Simulation summary

When the (10-10) surface of Sc6Zr2Ag (P-62m) (21.8 Å film) is calculated with r2SCAN meta-GGA, the surface energy is 1.56 J m⁻².